Computed values

CoNi₅ [C2/m]; PBEsol; net magnetization 0.79 μB/atom
Ba2CaMnO6 [Fm-3m]; PBEsol; net magnetization 0.10 μB/atom
K₂MnCl₄Br₂ [I4/mmm], -1.2% strain applied along the [001] axis; HSE06; net magnetization 0.33 μB/atom
FeNi9Zn2 [P4/mmm], -1% biaxial strain in the (001) plane; r2SCAN; net magnetization 0.64 μB/atom